| Compound | Symmetry | Theory | Remark | E_f [eV/atom] | measured |
|---|---|---|---|---|---|
| PbSnTe2 | R-3m | GGA-PBEsol | - | -0.33 | - |
| AsGe2Hg2P3 | C2 | GGA-PBEsol | - | 0.01 | - |
| In3Ni3Rh3Sc2Y | Imm2 | LDA | doubtful: it includes the strain energy of another functional's geometry | -0.58 | - |
| VAsP | C2/m | SOGGA | - | -0.59 | - |
| Co3PdSi4 | R3 | HSE06 | doubtful: it includes the strain energy of another functional's geometry | -0.32 | - |
| HfS2Te2W | P3m1 | RPA@r2SCAN | doubtful: it includes the strain energy of another functional's geometry | -0.75 | - |
| PtSiY2 | Amm2 | PET-OMAD-S (machine-learned potential) | - | -1.07 | - |
| CuGaPdRu | Pmmm | TPSS | - | -0.24 | - |
| AsCu2Mg2P | Imma | LDA | doubtful: it includes the strain energy of another functional's geometry | -0.39 | - |
| Li3MgPt4Sc4 | P-1 | r²SCAN | - | -0.92 | - |
| Nb3S10V | Pm | r2SCAN+D3(BJ) | - | -0.87 | - |
| Al6Mn3Nb2V | Imm2 | GGA-PBEsol | - | -0.25 | - |
| Ba4ZrSnO8 | Cmmm | SCAN+rVV10 | doubtful: it includes the strain energy of another functional's geometry | -3.13 | - |
| AlCd2 | Cmmm | PET-OMAD-S (machine-learned potential) | - | 0.11 | - |
| Mg2CdZnTe4 | P-4m2 | r²SCAN | - | -0.80 | - |
| Al3Rh | Pmmn | TPSS | - | -0.57 | - |
| Nb3S8Ta | R3m | r²SCAN | doubtful: it includes the strain energy of another functional's geometry | -1.22 | - |
| BInSb2 | C222 | r²SCAN | - | 0.57 | - |
| Cu2Ti | P4/nmm | PET-MAD-S 1.6 (machine-learned potential) | - | -0.06 | - |
| MgSnTe4Zn2 | C2/m | PET-MAD-S 1.6 (machine-learned potential) | - | -0.43 | - |
| CHfMo3N3 | P4mm | HSE06 | doubtful: it includes the strain energy of another functional's geometry | -0.38 | - |
| alpha-Ga2O3 | R-3c | MACE-MPA-0 (machine-learned potential) | - | -1.99 | Ga2O3 (C2/m): formation enthalpy -259.9 kcal/mol (298 K) |
| Al2InSb4Ti | I-4 | LDA | doubtful: it includes the strain energy of another functional's geometry | -0.01 | - |
| AuGeRh2 | P4/mmm | HSE06 | - | -0.19 | - |